formula  space group  case  method  remark  result
splitting of chemisorbed CH3C(CH2)NCH into adsorbed CH3C(CH)NCH and a hydrogen adatom on Si-terminated CoSi2(111)  -  -  RPBE//rev-vdW-DF2  -  intrinsic activation energy of the surface step, from the adsorbed reactant 0.65 eV
methylated amorphous SiO2 with 2.8 × 10¹⁴ Si-CH3/cm² and 1.4 × 10¹⁴ OH/cm² (SiOCH model)  -  reaction O-H* + WF6 → O-WF5* + HF, surface cell area 1.45 nm², p = 10 Pa  transition-state theory on HSE06-D3(BJ)//r2SCAN+rVV10  r2SCAN+rVV10 missed its lab check on sticking probabilities; one patch of a glass that a learned potential made; the slab may have a lower form  log10 of the net rate per site in s⁻¹ at 150 °C, for this reaction in the absence of competing ones -5.7; log10 of the net rate per site in s⁻¹ at 250 °C, for this reaction in the absence of competing ones -4.7; log10 of the net rate per site in s⁻¹ at 350 °C, for this reaction in the absence of competing ones -4.0; log10 of the net rate per site in s⁻¹ at 450 °C, for this reaction in the absence of competing ones -3.5
bare TiN(100)  -  reaction TiCl4 → TiCl3* + Cl* at a full inhibitor layer of acetylacetone (enol) (bound by Hacac → C5H7O2* + ½ H2; 3.4 per nm²), less one molecule per cell,, 1.78 nm² cell  r2SCAN+rVV10  not checked against measurements  energy change of reaction from isolated reactants to adsorbed products -3.50 eV
diamond cubic silicon  Fd-3m  substitutional Sb paired with interstitial N (Sb_Si–N_i), charge +2, Cs symmetry, local vibrational mode: the 2nd highest of 2  PBEsol at r2SCAN's lattice  -  harmonic frequency calculated in the 64-atom host supercell with one k-point 864 cm^-1
P substituting for Ti in amorphous TiN  -  mean value over the sites sampled  r²SCAN  not checked against measurements; a learned potential made the glass; some hops don't start from their lowest state; sites were chosen for an easy hop of the host's atom  vacancy-mediated migration barrier into an adjacent Ti vacancy 1.00 eV
tetragonal tantalum arsenide  I4_1md  free-standing (100) nanofilm (thickness 0.52 nm), 3 monolayers  RPBE on rescaled r2SCAN geometries  not checked against measurements  energy ΔE above the bulk crystalline phase (T = 0 K) 0.889 eV per atom; (E − E_bulk)/A at 0 K (A the nominal surface area) 2.08 J m⁻²
hfac adsorbed on Cu(111)  -  hfac: hexafluoroacetylacetonate  r2SCAN+rVV10//rev-vdW-DF2  the same calculation in rev-vdW-DF2 missed its lab check  formation energy (gas-phase reference states: H2O, CH4, HF, H2) 9.71 eV
F on O's site in amorphous In-Ga-Zn oxide (In:Ga:Zn = 3:1:1)  -  charge +1, as a fluoride ion, with F bonded to Zn at 2.03 Å, In at 2.18 Å, Zn at 2.29 Å  r²SCAN  a learned potential made the glass  ω_max of the defect (harmonic, host fixed) 366 cm^-1; Bader charge on that F atom -0.79 e
gas-phase reaction MgCl(OH) → MgCl + OH  -  -  a collision-limit estimate on CCSD(T)//PBE0-D3(BJ)  not checked against measurements  log₁₀ of the upper-bound high-pressure-limit rate coefficient in s⁻¹ at 200 °C -33.1; log₁₀ of the upper-bound high-pressure-limit rate coefficient in s⁻¹ at 300 °C -24.5; log₁₀ of the upper-bound high-pressure-limit rate coefficient in s⁻¹ at 400 °C -18.3
amorphous oxide with a metal composition of In:Ga:Zn = 2:1:2  -  metal with a share of the trapped electrons at an O vacancy (charge 0)  HSE06 ΔSCF on r2SCAN geometries  not checked against measurements; a learned potential made the glass; some sites may ionize in a larger cell  Ga 2p XPS binding-energy shift from the element's average in the defect-free film (mean over 11 Ga-occupied sites) -0.28 eV; Ga 2p CLS (min. of 11 Ga sites, site BE minus average Ga BE in the defect-free film) -1.00 eV; highest gallium 2p binding-energy shift among the 11 sites occupied by gallium, with that element's mean in the defect-free film taken as zero 0.14 eV; dispersion (1 s.d.) of gallium 2p core-level shifts among the 11 such sites occupied by gallium 0.31 eV; average Ga 2p binding energy shift of the 8 Ga atoms coordinated by 3 O, with respect to the Ga average in the defect-free film -0.32 eV; average Ga 2p binding energy shift of the 3 Ga atoms coordinated by 4 O, with respect to the Ga average in the defect-free film -0.18 eV
gas-phase dissociative ionization e⁻ + Te(OH)(OiPr) → Te(OH) + OiPr⁺ (rearranged) + 2 e⁻  -  -  CCSD(T)//ωB97X-D3(BJ)  not checked against measurements  0 K thermochemical threshold energy 8.22 eV
polar tetragonal (P4mm) KNbO3(001) slab between the (001) faces of two short-circuited gold electrodes  -  17 cation planes thick, ending in NbO2, fcc Au strained to fit the film, abrupt single-domain model  PBEsol with a finer k-mesh on r2SCAN+rVV10 geometries  the same calculation in r2SCAN+rVV10 missed its lab check; sensitive to the k-mesh; carriers spilled into the film in r2SCAN+rVV10, so barriers and fields reflect a pinned band edge, not the interface; includes any change in the interface's bonding  ΔφBn on switching P from pointing toward the electrode to pointing away from it 0.12 eV
InGaZnO4 (amorphous, low density, 5.53 g/cm³)  -  In atom (bonded to 5 O; 3.18 Å from the defect) at interstitial H (charge -1; as H on metal; nearest metals In at 1.9 Å, In at 2.3 Å, Ga at 3.2 Å, In at 3.2 Å and In at 3.3 Å)  HSE06 on r2SCAN geometries  such values missed their lab check, which had only other elements; a learned potential made the glass; usually not the lowest form at this charge  ¹¹⁵In NQCC (C_Q) -136 MHz
gaseous PCl(OSiMe3)  -  name: chloro(trimethylsiloxo)phosphorus  ωB97M-V//ωB97X-D3(BJ)  not checked against measurements  adiabatic EA 1.04 eV
oxidation of the Si–Ge bond in the SiGe cluster model SiHF2-GeH3 by HO2⁻ in water  -  3 additional explicit water molecules, 1 M etchant, stepwise oxidation  r2SCAN-D4/SMD//B3LYP-D4  this method missed its lab check; ωB97M-V's barriers for Ge and SiGe are far above those from measured etch rates  overall free-energy barrier ΔG‡ (25 °C, largest climb from the reactants or any earlier minimum) 22.7 kJ/mol; log10 of the reaction rate per bond in 1/s from the Eyring equation at 25 °C with 1 M etchant 8.8
clean cobalt (0001) surface  -  reaction MoO2Cl2 → MoO2Cl* + Cl* at a full inhibitor layer of acetic acid (bound by AcOH → C2H3O2* + ½ H2; 6.8 per nm²), 1.47 nm² supercell  rev-vdW-DF2//r2SCAN+rVV10  not checked against measurements  energy change of reaction from isolated reactants to adsorbed products 0.03 eV
In-Ga-O in the amorphous phase (In:Ga at. ratio 1:1)  -  O atom (neighbours Ga at 1.86 Å (which has 5 O), In at 2.10 Å (5 O), In at 2.17 Å (6 O), Ga at 2.31 Å (5 O)), pristine structure from quench run 2, 1 eV line broadening, absolute energy scale set by the measured peak of ZnO  r2SCAN with a full core hole  such values missed their lab check; a learned potential made the glass  oxygen K-edge XAS onset (0.25 Mb cross-section threshold) 531.87 eV; O K-edge XAS intensity-weighted average energy (IWAE, 528–548 eV) 538.57 eV; O K-edge XAS peak position (1st of 3 peaks) 533.3 eV; O K-edge absorption peak energy (2nd of 3 peaks) 535.1 eV; energy of the 3rd of 3 peaks in the O K-edge XAS spectrum 538.6 eV
Si–O bond-breaking reaction of Si(SiH3)3-OH (a cluster representing silicon) with HF in water  -  associative pathway, 3 additional explicit waters, etchant concentration 1 mol/L  ωB97M-V/SMD//B3LYP-D4  this method missed its lab check; the change with temperature is unreliable  overall free-energy barrier ΔG‡ (80 °C, largest climb from the reactants or any earlier minimum) 79.9 kJ/mol; log10 of the reaction rate per bond in 1/s from the Eyring equation at 80 °C with 1 M etchant 1.0
Si0.5Ge0.5(100)-(2×1) with its dimer atoms each bearing one H  -  etch step (*Ge)(*GeH)(*Si)SiH + H2O(g) + H2O(g) → (*Ge)(*GeH)(*Si)Si(OH) + H2(g) + H2O(g) (H2O replacing H, with a second H2O as the proton's relay), Si site with initial d(Si–H) = 1.49 Å, d(Si–Si) = 2.36 Å, d(Si–Ge) = 2.40, 2.45 Å, 1.22 nm² supercell  r2SCAN+rVV10  one random arrangement of the alloy  lower bound on ν‡, the imaginary frequency at the saddle point 603 cm^-1
gaseous Zn(tBu)2  -  name: bis(tert-butyl)zinc  ωB97M-V//ωB97X-D3(BJ)  -  C 2p weight in the hole orbital created by vertical ionization 70 %; H 1s weight in the hole orbital created by vertical ionization 20 %; C 2s weight in the hole orbital created by vertical ionization 6 %; residual weight of the vertically ionized orbital after projecting out the occupied free-atom shells 5 %; rms radius of the orbital vacated by ionization without geometry relaxation 2.5 Å
gas-phase reaction YCp3(AsH3) → YCp3 + AsH3  -  -  PBE0-D3(BJ)  -  R(Y-As_LG) in the reactant, LG = leaving group 2.972 Å; total Wiberg-Mayer bond index to the leaving ligand 0.41; relaxed force constant of the cleaved bond, before cleavage 43 N/m; Bader charge of the leaving ligand in the reactant 0.03 e; electronic dissociation energy to unrelaxed fragments 60 kJ/mol
a free-standing (001) film of 6 cation layers cut from polar orthorhombic (Pca21) Hf0.5Zr0.5O2  -  polar axis c, Hf and Zr in alternate planes, with 1 × (O²⁻ added on the positive face and O²⁻ taken off on the negative face) per 26 Å² cell, faces named by its polarization as cut  r2SCAN on r2SCAN+rVV10 geometries  not checked against measurements; the film left that phase as it relaxed, and what it became depends on the search; rough, as the bare film leaves this phase  per-pair energy of adding charges to the surfaces of the bare film (negative means energetically favourable) -0.401 eV
amorphous Si2N2O with 1.7 NH2, 3.4 OH and 3.4 NH per nm²  -  PCl3 adsorbed, 1.18 nm² cell  r2SCAN+rVV10  not checked against measurements; one patch of a glass that a learned potential made; the slab has a lower form  molecular adsorption energy (negative if bound) -0.54 eV
reaction SnH(NH2)2⁺(g) → Sn(NH2)2(g) + H⁺(g)  -  -  ωB97M-V//ωB97X-D3(BJ)  not checked against measurements  reaction energy for dissociation at 0 K 7.89 eV